Simulation summary

Q³ α-cristobalite SiO₂(101) surface (4.9 SiOH nm⁻²), band of the Si-O stretch of OH bonded to Si and Zn (one mode per cell) at the reacting site after the step Zn-O-H* + Hf(NMe2)4 → Zn-O-Hf(NMe2)3* + HNMe2 (earlier: ZnMe2 binds at O-H and loses Me as CH4, then H2O replaces the grafted group's Me with OH, releasing CH4), 1.6 nm² cell by DFT (PBEsol) (remark: such values missed their lab check in r2SCAN+rVV10; the product may have lower forms) → harmonic vibrational frequency 827 cm-1